Compound; Symmetry; Method; Result
K2Y2UTe6; C2/m; r2SCAN+rVV10; "occupied Te 5s band center relative to the valence band maximum -10.32 eV; occupied Te 5p band center relative to the valence band maximum -1.90 eV"
TaLa3N4; Pmn21; DFT (r2SCAN); occupied N 2p band center relative to the valence band maximum -3.93 eV
MnTlGeCl6; P312; r2SCAN+U+rVV10; "occupied Ge 4s band center relative to the valence band maximum -7.46 eV; Ge 4p orbital occupancy per atom 1.7; Cl 3p orbital occupancy per atom 5.4; occupied Cl 3p band center relative to the valence band maximum -3.32 eV"
FeBON; Pmc21; DFT (r2SCAN); "occupied Fe 3d band center relative to the valence band maximum -3.32 eV; occupied B 2p band center relative to the valence band maximum -7.36 eV; occupied O 2p band center relative to the valence band maximum -6.34 eV"
NpCd2Tl3Se6; C2/m; r2SCAN+rVV10; "occupied Tl 6s band center relative to the valence band maximum -4.62 eV; occupied Cd 4d band center relative to the valence band maximum -8.44 eV"
NpCuSrS3; Cmcm; DFT (r2SCAN); occupied S 3p band center relative to the valence band maximum -3.91 eV
NpLi2K2S4; C2/m; DFT (r2SCAN); occupied S 3p band center relative to the valence band maximum -1.82 eV
CaLaN; P3m1; r2SCAN+rVV10; "occupied La 5d band center relative to the valence band maximum -2.16 eV; occupied La 4f band center relative to the valence band maximum -2.03 eV; N 2p orbital occupancy per atom 4.1; occupied N 2p band center relative to the valence band maximum -2.39 eV"
K2Li2US4; C2/m; DFT (r2SCAN); "occupied K 3p band center relative to the valence band maximum -14.39 eV; occupied U 5f band center relative to the valence band maximum -0.88 eV"